- cubic Cs$_{2}$AgInBr$_{6}$: PET-OMat-S (machine-learned potential) mean atomic volume 35 A^3/atom
- Si$_{11}$C (#6), (001) biaxial strain, ε = -1%: MACE-MPA-0 (machine-learned potential) mean atomic volume 18 A^3/atom